{"formula": "gas-phase reaction AlMeCl2 + HF → AlMeFCl + HCl", "xc": "ωB97M-V//PBE0-D3(BJ)", "Gibbs energy of reaction at 298 K and 1 bar [kJ/mol]": -25, "Gibbs energy of reaction at 500 K and 1 bar [kJ/mol]": -25, "Gibbs energy of reaction at 700 K and 1 bar [kJ/mol]": -26}
{"formula": "gas-phase reaction [Al(SiH3)3]2 → 2 Al(SiH3)3", "xc": "ωB97M-V//PBE0-D3(BJ)", "remark": "not checked against measurements", "Gibbs energy of reaction at 298 K and 1 bar [kJ/mol]": 56, "Gibbs energy of reaction at 500 K and 1 bar [kJ/mol]": 15, "Gibbs energy of reaction at 700 K and 1 bar [kJ/mol]": -24}